Simulation summary

Task: estimate the r2SCAN result for orthorhombic Ca$_2$LaInS$_4$ (space group Imma) (Imma order with 62% unlike pairs).
Answer: theoretical density 3.756 g/cm^3, mean distance to the closest neighbouring atom 2.873 Å, length of lattice vector a 8.274 Å, lattice parameter b 11.70 Å and lattice parameter c 8.445 Å

Task: estimate the PBEsol result for MgPb3TeSe3 (space group Pm).
Answer: theoretical density 7.537 g/cm^3, mean distance to the closest neighbouring atom 2.918 Å, length of lattice vector a 7.452 Å, lattice parameter b 4.255 Å, lattice parameter c 7.464 Å and angle between the a and c axes of the conventional cell 109.9 degrees

Q: What does HSE06 give for AuBiOSe (space group P4/nmm)?
A: The theoretical density is 11.03 g/cm^3, the mean distance to the closest neighbouring atom is 2.569 Å, the length of lattice vector a is 3.962 Å, the lattice parameter c is 9.609 Å and the average Au-site bond length (8 nearest neighbors) is 2.801 Å.

Q: What does PBEsol give for hcp Ni?
A: The theoretical density is 9.378 g/cm^3, the mean distance to the closest neighbouring atom is 2.443 Å, the length of lattice vector a is 2.443 Å, the lattice parameter c is 4.020 Å and the minimum nearest-neighbour distance for Ni is 2.443 Å.
In the lab, it shows a = 2.5, c = 4.09 Å (α, hcp). In the lab, Ni (fcc, Fm-3m) shows a density of 8.9 g/cm³ (298 K).

Task: estimate the r2SCAN result for hexagonal ZnNi$_5$ (space group P$\bar{6}$2m).
Answer: theoretical density 9.154 g/cm^3, mean distance to the closest neighbouring atom 2.465 Å, length of lattice vector a 4.303 Å, lattice parameter c 4.060 Å and minimum nearest-neighbour distance for Ni 2.451 Å

Q: What does r2SCAN give for monoclinic Co$_3$PdNi$_2$ (space group P2/m)?
A: The theoretical density is 9.618 g/cm^3, the mean distance to the closest neighbouring atom is 2.442 Å, the length of lattice vector a is 4.459 Å, the lattice parameter b is 2.514 Å, the lattice parameter c is 6.174 Å and the angle between the a and c axes of the conventional cell is 92.15 degrees.

Task: estimate the HSE06 result for monoclinic TaO$_2$ (space group P2$_1$/c).
Answer: theoretical density 10.11 g/cm^3, mean distance to the closest neighbouring atom 1.973 Å, length of lattice vector a 5.685 Å, lattice parameter b 4.859 Å, lattice parameter c 5.702 Å and angle between the a and c axes of the conventional cell 117.4 degrees
Measurements on TaO2 (phase not stated) find a density of 10 g/cm³ (tetragonal).

Q: What does r2SCAN give for tetragonal YLu$_2$Cu$_3$ (space group P4/mmm)?
A: The theoretical density is 8.870 g/cm^3, the mean distance to the closest neighbouring atom is 2.922 Å, the length of lattice vector a is 3.405 Å, the lattice parameter c is 10.16 Å and the average Cu-site bond length (14 nearest neighbors) is 3.140 Å.

Task: estimate the PBEsol result for rhombohedral Au$_3$NO$_3$Se (space group R3c).
Answer: theoretical density 9.803 g/cm^3, mean distance to the closest neighbouring atom 1.841 Å and lattice parameter c 12.46 Å

Q: What does PBEsol give for tetragonal ZrPd$_2$In$_5$ (space group I4/mmm)?
A: The theoretical density is 9.364 g/cm^3, the mean distance to the closest neighbouring atom is 2.828 Å, the length of lattice vector a is 4.389 Å, the lattice parameter c is 16.17 Å and the average Pd-site bond length (12 nearest neighbors) is 2.914 Å.

Task: estimate the r2SCAN result for rhombohedral Re$_3$MoS$_4$Te$_4$ (space group R3m).
Answer: theoretical density 8.173 g/cm^3, mean distance to the closest neighbouring atom 2.497 Å, length of lattice vector a 7.141 Å, lattice parameter c 17.85 Å and average Mo-site bond length (6 nearest neighbors) 2.566 Å

Q: What does PBEsol give for tetragonal Ta$_5$Mn$_4$Co (space group P4/mmm)?
A: The theoretical density is 14.15 g/cm^3, the mean distance to the closest neighbouring atom is 2.616 Å, the length of lattice vector a is 3.027 Å, the lattice parameter c is 15.15 Å and the average Ta-site bond length (8 nearest neighbors) is 2.623 Å.